Calculations on MgAl2O4 spinel (space group Fd-3m) with DFT (PBE) yield an orientation-averaged shear modulus G of 97.2 GPa, an orientation-averaged Young's modulus of 247 GPa, an isotropic Poisson ratio ν of 0.272, an elastic constant C11 of 255 GPa, an elastic constant C12 of 144 GPa and an elastic constant C13 of 144 GPa. In experiments on it, the shear modulus is 108.3 GPa (spinel, single crystal, 298 K, natural crystal, isotropic Hashin-Shtrikman average of single-crystal constants, rectangular parallelepiped resonance), the Young's modulus is 238 GPa (ceramic), the Poisson's ratio is 0.266 (spinel), the C11 is 279 GPa (cubic, single crystal) and the C12 is 153 GPa (spinel, single crystal, 298 K).